{"formula": "indium(II) selenide (InSe)", "case": "two-dimensional structure, two layers, turned 180°, Se over Se", "xc": "PET-MAD-S 1.6+D3(BJ) (machine-learned potential)", "interlayer binding energy of the bilayer [J m⁻²]": 0.167}
{"formula": "InGaS2", "case": "two-dimensional structure", "xc": "BLYP+D3", "remark": "doubtful", "E_vac − E_CBM [eV]": 4.1}
{"formula": "Al6SnAu", "sg": "#129", "case": "2 + 2 superlattice", "xc": "DFT (PBE)", "remark": "doubtful: the k-mesh, or the interpolation on it, may be too coarse", "average DOS within approximately ±0.4 eV of the Fermi level [states/eV per atom]": 0.419}
{"formula": "bismuth trisulfide (Bi2S3)", "case": "two-dimensional structure, two layers, parallel, S over S", "xc": "SCAN", "E_vac − E_CBM [eV]": 5.3}